Simulation summary

When the reaction La-O + NH3 → La-NH2 + H-O of one molecule with one La-O bond in a-La₂O₃ (reaction product at a typical 2.34 Å bond, attacked La 7-fold coordinated by O, leaving O bound to 4 La at 96°, 102° and 102° to the bond) is calculated with r2SCAN+rVV10 (remark: a learned potential made the glass; other bonds change too; the attacked bond doesn't fully break), the net atomic charge on the attacked La (Bader) is 2.08 e, the Bader charge on the leaving O atom is -1.42 e, the Bader charge on the N atom of the molecule is -1.38 e and the partial charge (Bader) on the transferred H is 0.62 e.